Calculated properties

We ran r2SCAN+rVV10 on B2TeO6 [P-1] and found that its net moment is 0.00 μB/atom.

When C₂Hf₄In₃ [P3m1, no. 156] is calculated with r2SCAN (remark: the magnetic order is undecided), the net moment is 0.00 μB/atom.

When CaIr₂Si₂ [I4/mmm, no. 139] is calculated with r2SCAN, the net moment is 0.00 μB/atom.

We ran r2SCAN on GeHf₃N₂ [P6₃/mmc, no. 194] and found that its net moment is 0.00 μB/atom.

When LiO₃Ta [Pnma, no. 62] is calculated with r2SCAN, the net moment is 0.00 μB/atom.

We ran r2SCAN+rVV10 on Cs₂Ir₃Sb₃ [P6₃/mcm, no. 193] and found that its net moment is 0.00 μB/atom.

When Ba₂F₂Nb₇O₈ [I4/mmm, no. 139] is calculated with r2SCAN, the net moment is 0.00 μB/atom.

We ran r2SCAN+rVV10 on perovskite BaO₃Sn and found that its net moment is 0.00 μB/atom.

When CdHP₂ [C222₁, no. 20] is calculated with r2SCAN, the net moment is 0.00 μB/atom.

When ThTeF2 [P4/nmm] is calculated with r2SCAN+rVV10, the net moment is 0.00 μB/atom.

When Co7Ge2Si16 [R-3m] is calculated with r2SCAN, the net moment is 0.00 μB/atom.

When Al₄NaNb₄O₂₄Sr₇ [P4̄3m, no. 215] is calculated with r2SCAN, the net moment is 0.00 μB/atom.

We ran r2SCAN on AgGaHg₂S₄ [P4₂/n, no. 86] and found that its net moment is 0.00 μB/atom.

When Cl₄MgNa₂ [Fd3̄m, no. 227] is calculated with r2SCAN+rVV10, the net moment is 0.00 μB/atom.

We ran r2SCAN on Ag₄O₈STe [C2/c, no. 15] and found that its net moment is 0.00 μB/atom.

We ran PBEsol on Sb₂SiV₄ [I4/mcm, no. 140] and found that its net moment is 0.00 μB/atom.

We ran r2SCAN on Ge₆Ir₇Zn₄ [Im3̄m, no. 229] and found that its net moment is 0.00 μB/atom.

When AlCsIn₂K₂Se₆ [I4cm, no. 108] is calculated with r2SCAN+rVV10, the net moment is 0.00 μB/atom.

In experiments on Fe2O3 (γ, defect spinel, Fd-3m), the saturation moment per atom is 0.472 μB (4.2 K). We ran r2SCAN on Fe₂O₃ [C2/m, no. 12] and found that its net moment is 0.00 μB/atom.

We ran r2SCAN on Ba₂CdCeO₅ [Ima2, no. 46] and found that its net moment is 0.00 μB/atom.

We ran r2SCAN+rVV10 on LaAlN2 [Pmmn] and found that its net moment is 0.00 μB/atom.

We ran HSEsol on BeMgTe₃Zn [P1, no. 1] and found that its net moment is 0.00 μB/atom.

We ran r2SCAN+D4 on ordered Ge₀.₅Si₀.₅Se₂ [P2₁, no. 4] and found that its net moment is 0.00 μB/atom.

We ran r2SCAN+rVV10 on monoclinic double perovskite GdO₆Sr₂Ta (remark: the magnetic order is undecided) and found that its net moment is 0.70 μB/atom.